Calculated properties

## MgCdZnSe2S in C2
WC results
hole mass (harmonic mean over directions): 0.335 m_e

## BaBi2O4 in R-3m, rhombohedral, free-standing 2D crystal, thickness 1 layer
r2SCAN+rVV10 results
hole mass (harmonic mean over directions): 0.856 m_e

## Sr5SnS6 in C2/m
r²SCAN results
remark: doubtful
hole mass (harmonic mean over directions): 1.941 m_e

## LuMoN3 in R3c, rhombohedral
PBEsol results
remark: doubtful
hole mass (harmonic mean over directions): 1.949 m_e

## InAsS2Se2 in C2, monoclinic
r²SCAN results
hole mass (harmonic mean over directions): 0.839 m_e

## PbF3 in Fm-3m, cubic
MGGAC results
hole mass (harmonic mean over directions): 0.962 m_e

## KAuCl2 in C2/m
WC results
remark: doubtful
hole mass (harmonic mean over directions): 1.992 m_e

## RbSr2TaO5 in Immm, orthorhombic
r2SCAN+rVV10 results
remark: doubtful
hole mass (harmonic mean over directions): 2.703 m_e